First-principles data

When Cs2KLaCl6 (space group Fm-3m, cubic) is calculated with r2SCAN0, the formation enthalpy is -2.5 eV per atom.
We ran r2SCAN on Nd2SbO2 (space group I4/mmm, tetragonal) and found that its formation enthalpy is -2.9 eV per atom.
When CrMoCl6 (space group R3) is calculated with PBE, the formation enthalpy is -1.0 eV per atom.
When Ba2ZrGeO6 (space group Fm-3m, cubic) is calculated with HSE06, the formation enthalpy is -2.8 eV per atom.
We ran r2SCAN+U on Li2VTe2O9 (space group P-1) and found that its formation enthalpy is -1.7 eV per atom.
We ran HSE06 on Ba2PbZrO5 (space group Imm2, orthorhombic) and found that its formation enthalpy is -2.6 eV per atom.
When BaY2BeO5 (space group I4/mcm) is calculated with r2SCAN, the formation enthalpy is -3.4 eV per atom.
We ran r2SCAN+rVV10 on TlAuSe (space group Pmma, orthorhombic) and found that its formation enthalpy is -0.3 eV per atom.
We ran r2SCAN+rVV10 on Mn4O3Se (space group P-4m2, tetragonal) and found that its formation enthalpy is -1.6 eV per atom.
We ran r2SCAN+rVV10 on AsTeBr (space group P3m1, trigonal) and found that its formation enthalpy is -0.3 eV per atom.
We ran r2SCAN on RaBiCuS3 (space group P4/nmm, tetragonal) and found that its formation enthalpy is -1.0 eV per atom.
We ran r2SCAN+rVV10 on CuBO2 delafossite and found that its formation enthalpy is -1.2 eV per atom.
We ran r2SCAN on Mg5Tl (space group Cm, monoclinic) and found that its formation enthalpy is 0.0 eV per atom.
When KNiO2 (space group C2/m) is calculated with r2SCAN+U, the formation enthalpy is -1.3 eV per atom.
We ran r2SCAN+rVV10 on CsTlF3 (space group C2/m, monoclinic) and found that its formation enthalpy is -2.5 eV per atom.
We ran HSE06 on K3InP2 (space group Ibam, orthorhombic) and found that its formation enthalpy is -0.4 eV per atom.
When Ba3Ru4As4 (space group I-43m, cubic) is calculated with PBE, the formation enthalpy is -0.5 eV per atom.
When Ba2LuPuO6 (space group C2/m, monoclinic) is calculated with r2SCAN, the formation enthalpy is -3.4 eV per atom.
When SrCaMo2O6 (space group P2_1/m, monoclinic) is calculated with r2SCAN+U, the formation enthalpy is -2.6 eV per atom.
In experiments on BaCO3 (Pnma), the formation enthalpy is -1216.3 kJ/mol, or -2.5212 eV/atom (witherite, 298 K). We ran r2SCAN+rVV10 on witherite (barium carbonate) and found that its formation enthalpy is -2.5 eV per atom.
We ran r2SCAN on EuSi2 (europium disilicide) (space group P6/mmm, hexagonal) and found that its formation enthalpy is -0.5 eV per atom.
We ran r2SCAN on EuPtAlSn (space group Cmc21) and found that its formation enthalpy is -0.9 eV per atom.
When Cd3ZnTe2Se2 (space group P2_1, monoclinic) is calculated with r2SCAN, the formation enthalpy is -0.7 eV per atom.
We ran HSE06 on GaAl(BO3)2 (space group R-3, rhombohedral) and found that its formation enthalpy is -2.5 eV per atom.